{"formula": "cubic CoSi2", "sg": "Fm-3m, no. 225", "case": "Cd in solid solution, chemical-potential range limited by precipitation of the pure elements or by vacancies forming spontaneously, without other compounds as competing phases", "xc": "PBEsol on r2SCAN geometries", "remark": "the same calculation in r2SCAN missed its lab check; this route is in doubt", "equilibrium E_a for Si-vacancy-assisted diffusion from the ground-state site, Co-rich [eV]": 2.35, "Si-rich equilibrium activation enthalpy of diffusion via V_Si, with its most stable site as the zero of energy [eV]": 3.69}
{"formula": "orthorhombic Si2Ti", "sg": "Cmcm, no. 63", "case": "Mg in solid solution, chemical-potential range limited by precipitation of the pure elements or by vacancies forming spontaneously, without other compounds as competing phases", "xc": "PBEsol on r2SCAN geometries", "remark": "the same calculation in r2SCAN missed its lab check", "equilibrium E_a for Si-vacancy-assisted diffusion from the ground-state site, Ti-rich [eV]": 0.71, "Si-rich equilibrium activation enthalpy of diffusion via V_Si, with its most stable site as the zero of energy [eV]": 1.72}
{"formula": "hexagonal NbSi2", "sg": "P6222, no. 180", "case": "Sn in solid solution, chemical-potential range limited by precipitation of the pure elements or by vacancies forming spontaneously, without other compounds as competing phases", "xc": "RPBE on r2SCAN geometries", "remark": "the same calculation in r2SCAN missed its lab check", "equilibrium E_a for Si-vacancy-assisted diffusion from the ground-state site, Nb-rich [eV]": 2.04, "Si-rich equilibrium activation enthalpy of diffusion via V_Si, with its most stable site as the zero of energy [eV]": 2.83}
{"formula": "hexagonal Si2Ta", "sg": "P6222, no. 180", "case": "In in solid solution, chemical-potential range limited by precipitation of the pure elements or by vacancies forming spontaneously, without other compounds as competing phases", "xc": "r²SCAN", "remark": "this method missed its lab check", "equilibrium E_a for Si-vacancy-assisted diffusion from the ground-state site, Ta-rich [eV]": 2.06, "Si-rich equilibrium activation enthalpy of diffusion via V_Si, with its most stable site as the zero of energy [eV]": 2.75}